Computed values

We ran r2SCAN+rVV10 with HSE06 band edges on P6/mmm LaZn5(10-10) on P-4m2 InGaP2(112) [zincblende (110)] (remark: this method failed a lab check: a barrier's change between two metals on one substrate) and found that its Φ$_{Bn}$ is 0.692 eV and its Φ$_{Bp}$ is 1.09 eV. We ran r2SCAN+rVV10 with HSE06 band edges on a film of Co$_{2}$FeAl(111) on CdBr$_{2}$(0001) [4H polytype] (remark: this method failed a lab check: a barrier's change between two metals on one substrate) and found that its Φ$_{Bn}$ is 0.103 eV and its Φ$_{Bp}$ is 3.78 eV. When a film of Mo(110) on Cu$_{2}$ZnGeSe$_{4}$(001) is calculated with r2SCAN+rVV10 with HSE06 band edges (remark: this method failed a lab check: a barrier's change between two metals on one substrate), the Φ$_{Bn}$ is 0.413 eV and the Φ$_{Bp}$ is 0.383 eV. When a film of PdTe$_{2}$(0001) on ZnTe(110) is calculated with r2SCAN+rVV10 with HSE06 band edges (remark: this method failed a lab check: a barrier's change between two metals on one substrate), the Φ$_{Bn}$ is 1.43 eV and the Φ$_{Bp}$ is 0.601 eV.